Calculated properties

Be$_{2}$Zn$_{3}$S$_{4}$Se (R3m) / GGA-PBEsol / lowest zone-center optical phonon frequency (negative if imaginary): 46.85 cm^-1 / average electronic part of the relative permittivity: 6.048 / directionally averaged long-wavelength refractive index: 2.459 / linear birefringence (e-ray index minus o-ray index): 0.030
NaCo4Sb12 (Im-3) / r²SCAN / density ρ: 7.541 g/cc / mean distance to the closest neighbouring atom: 2.594 Å / a-axis length: 9.115 Å / ⟨d$_{NN}$⟩ (Co site, 6-fold coordination): 2.545 Å
AgBiCl$_{4}$ (silver bismuth chloride) (C2/m) / PBE+D3(BJ) (remark: doubtful) / harmonic average of the effective mass of holes over crystal directions: 1.961 mₑ
V$_{3}$Mn$_{3}$Sn$_{2}$ intermetallic (Pm), under uniaxial strain of -2% in the [010] direction / GGA-PBEsol / density of states within about 0.2 eV of the Fermi energy: 0.793 states/eV per atom / spin polarization near the Fermi level: 4.80 % / largest on-site spin moment: 1.609 μ_B / strain energy E$_{s}$: 3.334 meV per atom / uniaxial stress (tension positive): -3.849 GPa
W2MoReS8 (P3m1), +2.4% uniaxial strain along [11-20] / PBE+D3(BJ) / average Poisson strain: -0.423 %
Zr$_{5}$Al$_{2}$C$_{3}$ (zirconium aluminum carbide) (R-3m), under uniaxial strain of -1.5% in the [11-20] direction / GGA-PBEsol / atomic volume: 16 A^3/atom
simple cubic Ge / GGA-PBE / elastic stiffness c44: 11.56 GPa / ν (Hill average): 0.345 / polycrystalline P-wave velocity: 4.065 km s⁻¹ / polycrystalline transverse sound velocity: 1.976 km s⁻¹ / Debye temperature from elastic constants: 244.1 K [experiment: Ge (Fd-3m): longitudinal speed of sound = 5.41 km/s, transverse speed of sound = 3.26 km/s; Ge (diamond structure, Fd-3m): Debye temperature = 370 K (approximate value); Ge (diamond, Fd-3m): Poisson's ratio = 0.26 (300 K)]
BeO (P42/mnm) / PBEsol+D3(BJ) / calculated electronic band gap: 7.2 eV [experiment: BeO (P63mc): band gap = 10.59 eV (ground-state structure, not zinc-blende)]